## Ge7C (P-43m), N substituting for C, 1 in 4
DFT (PBE) results
lattice parameter a: 5.495 Å
mean dopant-site bond length (CN = 4): 2.166 Å
per-atom volume change ΔV/V_0: 0.476 %

## LaLuN2 (P4/mmm)
DFT (LDA) results
calculated band gap: 0.0 eV